rev-vdW-DF2 predicts that Pt(CH2)(CH3)2Cp adsorbed on Si-terminated PtSi(011) (axes b < a < c) (remark: this method missed its lab check) has a formation energy (against Pt(s), CH4(g) and H2(g)) of 6.96 eV.
B3LYP-D4/C-PCM with 12 explicit outer waters predicts that [La(SO4)(H2O)7]+ (solvent: water) (capped square antiprismatic, singlet, ligand bound by 2 sulfuryl O; ligand, in any protonation state: sulfate) has a mean bond length from La to the ligand's sulfuryl O of 2.651 Å, a mean bond length from La to water of 2.693 Å, a number of hydrogen bonds donated to the outer waters of 13 and a number of hydrogen bonds accepted from the outer waters of 10.
transition-state theory on rev-vdW-DF2//r2SCAN+rVV10 gives the reaction O-H* + HfCl4 → O-HfCl3* + HCl at a full inhibitor layer of (dimethylamino)trimethylsilane (bound by SiMe3(NMe2) + H* → SiC3H9* + C2H7N; 3.0 per nm²), less one molecule per cell, on m-ZrO2(-111) hydroxylated with 4.5 bridging OH nm⁻² (surface cell area 1.33 nm², p = 10 Pa) (remark: not checked against measurements; with estimated vibrations) a log10 of the net rate per site in s⁻¹, ignoring competing reactions (150 °C) of 4.1, a log10 of the net rate per site in s⁻¹, ignoring competing reactions (250 °C) of 4.1 and a log10 of the net rate per site in s⁻¹, ignoring competing reactions (350 °C) of 4.1.
HSE06 on r2SCAN geometries predicts that Si-doped Ge (Fd-3m, 3.12 at.% substitutional Si, 1.4×10²¹ cm⁻³) (periodic arrangement of neutral dopant atoms, undoped bulk r2SCAN cell dimensions, without spin-orbit coupling, E_CBM evaluated at L) (remark: not checked against measurements; the band edge that is followed isn't the host's outermost in this method) has a calculated band gap of the undoped host of 0.733 eV.
DFT-PBEsol gives the 180° domain wall on (11-20) in wurtzite ZnO (the armchair inversion boundary, at +5% biaxial strain across the polar axis) (remark: not checked against measurements) a wall energy of 122.4 mJ/m², a barrier for the whole wall to move one step of 54.2 mJ/m² and a change in polarization across the wall of 127.5 μC/cm².
r2SCAN+rVV10 predicts that a C atom (bonded to 3 H and Al; C-Al 2.03 Å) of intact adsorbed AlMe3 on clean amorphous InGaZnO4 surface (0.86 nm⁻² coverage) (remark: one small patch, and a learned potential made the glass; at best metastable, as a reacted form is lower) has a shortest bond length C-H of 1.09 Å, a longest bond length C-H of 1.10 Å and a height above the adsorbate-free surface's top heavy atom of 0.5 Å.
HSE06 ΔSCF on r2SCAN geometries predicts that an As_{C}-V_{C} pair in C in Fd-3m, No. 227 (charge -1, atom: As with 6 C at 1.99 Å, part of the defect) (remark: such values missed their lab check) has a core-level As 3d binding-energy shift (relative to As on C's site at charge +1) of -3.18 eV.
r2SCAN+rVV10 gives the reaction MoOCl4 → MoOCl4* (with its Mo=O added across a bond of the surface's Si, which opens) on a-SiO2 surface terminated by 4.1 Si-CH3 nm⁻² (surface cell area 1.45 nm²) (remark: an unconfirmed saddle; one patch of a glass that a learned potential made; the slab may have a lower form) a Mo-O distance at the transition state (a bond that the reaction forms) of 2.28 Å, a O-Si distance at the transition state (a bond that the reaction forms) of 1.87 Å, a O-Si distance at the transition state (a bond that the reaction breaks) of 1.83 Å and a lower bound on the transition state's imaginary frequency of 44 cm-1.
a collision-limit estimate on ωB97M(2)//PBE0-D3(BJ) predicts that the gas-phase reaction Ni(CO)3(PF3) → Ni(CO)2(PF3) + CO (remark: not checked against measurements) has a log10 of an upper bound on the high-pressure rate constant in s⁻¹ (200 °C) of 0.1, a log10 of an upper bound on the high-pressure rate constant in s⁻¹ (300 °C) of 3.3 and a log10 of an upper bound on the high-pressure rate constant in s⁻¹ (400 °C) of 5.6.
scalar-relativistic PBE0 gives an isolated pair of neutral Cu and Mo atoms (lowest electronic state found, classical scattering by the repulsive part of the potential, by centre-of-mass energy) (remark: not checked against measurements) a momentum-transfer cross section (at 100 eV) of 3.90 Å², a momentum-transfer cross section (at 300 eV) of 2.45 Å², a momentum-transfer cross section (at 1000 eV) of 1.38 Å² and a momentum-transfer cross section (at 3000 eV) of 0.749 Å².
binary-encounter-Bethe (BEB) theory on Hartree-Fock orbitals with an ωB97M-V threshold gives gaseous SeBr4 (name: selenium tetrabromide) (remark: not checked against measurements) a peak total electron-impact ionization cross section of 19.2 Å² and an electron energy at the peak of the ionization cross section of 62 eV.
r2SCAN-D4//ωB97X-D3(BJ) predicts that the gas-phase ion-pair formation e⁻ + SnCl3(OSiMe3) → SnCl3⁻ + OSiMe3⁺ (rearranged) + e⁻ (remark: not checked against measurements) has a thermochemical threshold energy at 0 K of 5.79 eV.